Compound & Symmetry & Functional & Calculated smallest valence-to-conduction band separation at the same k-point [eV] \\
\hline
PtUO4 & Immm & HSE06 & 2.05 \\
ZrBr4 & P21/c & HSE06 & 2.54 \\
rhombohedral LiTaS2 & R3m & HSE06 & 2.20 \\
rhombohedral Y2MgCBr4 & R-3m & HSE06 & 1.70 \\